DFT results

Formula, System, Functional, Remark, Result
clean Mo(110), "chlorotrimethylsilane adsorbed, 1.12 nm² cell", r2SCAN+rVV10, -, molecular adsorption energy (negative if bound) -0.79 eV
amorphous Ta2O5 bearing 4.7 OH groups per square nanometer, "surface O atom (bonded to Ta, and to Al of the adsorbate; 1.2 Å below the adsorbate-free surface's top heavy atom) beside the adsorbed product of the step O-H* + AlMe3 → O-AlMe2* + CH4, coverage 0.79 per nm²", PBEsol ΔSCF on r2SCAN+rVV10 geometries, "its lab check passed, but had no case like this; one small patch, and a learned potential made the glass; the surface is metastable, as it has a lower form; the product may have lower forms", "EB(O 1s) (adsorbate-free surface E_vac = 0, calibrated to one experimental line) 534.71 eV; O 1s chemical shift referenced to the substrate's own O 1s line -0.63 eV"